crystal & symmetry & system & method & remark & r2SCAN+U direction-averaged lattice thermal conductivity κ_L at 300 K [W/(m·K)] & smallest principal value of the lattice thermal conductivity tensor at 300 K from the Boltzmann transport equation with r²SCAN+U [W/(m·K)] & lattice thermal conductivity anisotropy κ_max/κ_min at 300 K (r2SCAN+U, BTE) & experimental value \\
\hline
CuO (copper oxide) & P4_2/mmc, No. 131 & temperature: 300 & Boltzmann equation in r2SCAN+U & without scattering by spins & 55.9 & 32.40 & 2.09 & CuO (C2/c): thermal conductivity = 13.5 W/(m K) (298 K) \\